Calculated properties

β-SnSe; r2SCAN+rVV10; net magnetic moment μ: 0.0 μB per atom
orthorhombic RbFeBeAs2 (space group Cmme, orthorhombic); r2SCAN+rVV10; net magnetic moment μ: 0.0 μB per atom
tetragonal AgHg2AlS4 (space group I-4, tetragonal); r2SCAN+rVV10; average volume per atom: 23 Å3/atom
tetragonal Cu2ZnCl4 (space group I-42m, tetragonal); r2SCAN+rVV10; average volume per atom: 21 Å3/atom
InAl5Se8 (space group C2); HSEsol; calculated E_gap: 2.8 eV
orthorhombic CaPtSb (space group Pnma, orthorhombic); r2SCAN+rVV10; volumetric mass density: 8.97 g/cc; E_hull (compound itself excluded from the hull): -80 meV per atom; E_coh: 4.79 eV/atom; total DOS at the Fermi energy: 0.42 per eV per atom
CaAlO(BO3) (space group Ccc2); r2SCAN; calculated smallest valence-to-conduction band separation at the same k-point: 5.46 eV
orthorhombic RbLu2F7 (space group Pmmn, orthorhombic), gap: HSE06, wavelength: 589, thickness: 500; r2SCAN+rVV10 with independent particles and HSE06's gap, at 589 nm; n at 589 nm (for ħω < direct Eg): 1.60; birefringence at 589 nm (if below the direct band gap): 0.029
hexagonal CuReO4 (space group P63, hexagonal); r2SCAN; E_form: -1.4 eV/atom
triclinic Pb2AlBr7 (space group P1, triclinic); r2SCAN+rVV10; E_form: -1.1 eV/atom
MnF4 (space group Cmce); r2SCAN+U; average volume per atom: 12 Å3/atom
monoclinic BaEu2HfO6 (space group C2/m, monoclinic); r2SCAN; volumetric mass density: 6.22 g/cc; E_hull (compound itself excluded from the hull): 196 meV per atom; E_coh: 6.18 eV/atom
rhombohedral Mg5O3(TeO3)2 (space group R32, rhombohedral); HSE06; calculated E_gap: 3.5 eV
triclinic LaSbF8 (space group P-1, triclinic); r2SCAN; volumetric mass density: 3.24 g/cc; E_coh: 4.59 eV/atom
orthorhombic La2Ti4O11 (space group Cmmm, orthorhombic); r2SCAN+U; calculated E_gap: 2.3 eV
tetragonal Mn4FePt5 (space group P4/m, tetragonal); r2SCAN; E_form: -0.6 eV/atom
tetragonal CaSb2O4 (space group I4/mmm, tetragonal), compare: mixture; BEEF-vdW against the same mixture (remark: relaxed again to a volume 10% larger than its try's); BEEF-vdW energy relative to the mixture of competing phases: 2 meV per atom
monoclinic CoBr2·2H2O (space group C2/m, monoclinic); r2SCAN+rVV10; net magnetic moment μ: 0.0 μB per atom
rhombohedral HfSnCl6 (space group R-3, rhombohedral); HSE06; calculated smallest valence-to-conduction band separation at the same k-point: 3.65 eV
monoclinic Ce2W9O27 (space group P2/m, monoclinic); r2SCAN; volumetric mass density: 7.63 g/cc; E_coh: 6.62 eV/atom; total DOS at the Fermi energy: 0.223 per eV per atom
cubic TlTaO3 (space group Pm-3m, cubic); r2SCANh; E_form: -2.4 eV/atom
Ra2GdBiO6 (space group P63mc); r2SCAN; relative mass loss Δm/m0 for the first O2 release step: 1.7 %
monoclinic LiMn3O2(BO3) (space group Pm, monoclinic); r2SCAN+U; volumetric mass density: 3.64 g/cc; E_hull (compound itself excluded from the hull): 74 meV per atom
S2O3F4 (space group P1); r2SCAN+D4; E_form: -1.5 eV/atom